Computed values

compound  case  theory  remark  result
surface with Miller indices (111) of ZrO2 in its monoclinic P21/c structure  bare, lowest termination found  r2SCAN+rVV10  not checked against measurements  surface energy 1.56 J/m²
amorphous In-Ga-Zn oxide (In:Ga:Zn = 1:4:1)  Ga atom (bonded to 4 O; 3.31 Å from the defect) at interstitial H (charge -1; as H on metal; nearest metals Ga at 1.5 Å, Zn at 1.7 Å, Ga at 2.9 Å, Ga at 3.3 Å and Ga at 3.4 Å)  LAK on r2SCAN geometries  such values missed their lab check; a learned potential made the glass; usually not the lowest form at this charge  quadrupole interaction constant C_Q of the ⁷¹Ga nucleus -23.6 MHz
O vacancy with added 2 F near the interface of Al2O3 on GaN(0001)  0.8 Å inside the a-Al2O3 layer, measured from interface 1 with the Ga-face (0001) of GaN  hybrid DFT (HSE06)  one site in one model; a lower structure may be missing; not checked against measurements  binding energy (positive if bound) relative to 2 separate atoms of interstitial F 5.2 Å into the amorphous Al2O3 (Fermi level at the VBM of GaN) 2.02 eV; binding energy (positive if bound) relative to 2 separate atoms of interstitial F 5.2 Å into the amorphous Al2O3 (Fermi level at mid-gap of GaN) 2.02 eV
wz-AlN with a cation-site Y concentration of 8.33%  film orientation (0001), -2% biaxial strain, Al44Y4N48 simulation cell, one quasi-random structure  r2SCAN+rVV10  -  mean Z*_⊥(Al), perpendicular to c 2.55 e; mean Born effective charge of aluminum parallel to the c axis 2.68 e; mean Z*_⊥(Y), perpendicular to c 3.25 e; mean Born effective charge of yttrium parallel to the c axis 3.32 e; mean Z*_⊥(N), perpendicular to c -2.61 e; mean Born effective charge of nitrogen parallel to the c axis -2.74 e
ligand exchange [Ru(C2H4NO2)(H2O)4]²⁺ + C2H4NO2⁻ ⇄ [Ru(C2H4NO2)2(H2O)2]⁺ + 2 H2O in aqueous medium  ligand, in any protonation state: glycinate  LC-ωPBE-D3(BJ)/SMD//B3LYP-D4 with no outer waters  the same calculation in ωB97M-V/SMD missed its lab check; the method's mean absolute error on like measurements is 8.8 log units  log10 K_assoc at T = 25 °C 24.0
an isolated pair of neutral B and Si atoms  lowest electronic state found, head-on collision, by centre-of-mass energy  scalar-relativistic Hartree-Fock  not checked against measurements  distance of closest approach at 1000 eV 0.269 Å; distance of closest approach at 3000 eV 0.1448 Å
gas-phase reaction VPhCl3 → VCl3 + Ph  -  a collision-limit estimate on ωB97M(2)//PBE0-D3(BJ)  not checked against measurements  maximum possible log10 k∞ at 200 °C, k∞ in s⁻¹ -7.5; maximum possible log10 k∞ at 300 °C, k∞ in s⁻¹ -3.0; maximum possible log10 k∞ at 400 °C, k∞ in s⁻¹ 0.3
amorphous InGaZnO4  Ga atom (bonded to 4 O; 2.72 Å from the defect) at interstitial H (charge -1; as H on metal; nearest metals Zn at 1.6 Å, Ga at 1.8 Å, Ga at 2.7 Å, In at 3.1 Å and Ga at 3.3 Å)  DFT (r2SCAN)  not checked against measurements; a learned potential made the glass; usually not the lowest form at this charge; without the cell's charged background, about 0.2 eV higher per unit of positive charge; with the core hole its sign may differ  initial-state Ga 1s binding energy relative to the average for gallium in the defect-free film 0.01 eV; change in the atom's initial-state Ga 1s binding energy on introducing the defect -0.07 eV